Calculated properties

VMo2B4 in Immm | DFT-r2SCAN | theoretical density: 7.34 g cm⁻³ | energy above the convex hull of competing phases: 24 meV atom⁻¹ | cohesive energy (E_coh): 6.42 eV per atom | N(E_F): 0.34 per eV per atom